crystal	symmetry	system	theory	remark	result
Ca5InSi2	Fmmm	neutral Ca-site vacancy (14-fold site), supercell of 32 atoms	r2SCAN	-	density of states within about 0.4 eV of the Fermi energy 0.668 states/eV per atom
ZrGeO4 (zirconium orthogermanate)	I41/amd	-	MS0	doubtful: it includes the strain energy of another functional's geometry	ΔEf -2.8 eV atom⁻¹
TiCrIr6	P-6m2	substitutional Au on the Ir site (site 2 of 2), 1 of 18 replaced	r2SCAN	-	density of states within about 0.4 eV of the Fermi energy 0.589 states/eV per atom
Ti2Co3Si	P63/mmc	substitutional Hf on the Ti site, 1 of 12 replaced	r2SCAN	-	ΔE_sub 0.0 eV
CdI2-type VBr2	P-3m1	sheet, 1 layer	HSE06+D3	not the ground state	calculated band gap 4.0 eV
Li2VF6	P42/mnm	neutral Li-site vacancy, supercell of 36 atoms	N12-SX	doubtful: the result may owe much to the strain of another method's geometry	calculated largest eigenvalue gap in the neighborhood of the Fermi level 2.300 eV; calculated highest occupied to lowest unoccupied eigenvalue gap 0.382 eV
SrAgVO4	P21/m	substitutional Mo on the vanadium site, 1 of 4 replaced	PBEsol	-	lattice parameter a 5.505 Å; unit-cell parameter b 5.818 Å; unit cell dimension c 7.148 Å; ⟨dNN⟩ (dopant site, 4-fold coordination) 1.816 Å; per-atom volume change ΔV/V0 -2.559 %
MgHg4SeTe4	Imm2	-	r2SCAN	-	lattice parameter a 4.586 Å; unit-cell parameter b 4.594 Å; unit cell dimension c 31.98 Å